Simulation summary

According to Boltzmann equation in r2SCAN+U, monoclinic NiErO₃ has a fraction of the lattice thermal conductivity from wave-like tunneling at 300 K in r2SCAN with a Hubbard U correction of 7 %, a ratio of κ_ph along the most conductive direction to that along the least conductive (300 K, Boltzmann equation, r²SCAN+U) of 1.15 and a mean phonon Γ/ω (r2SCAN+U, 300 K) of 1.7 %.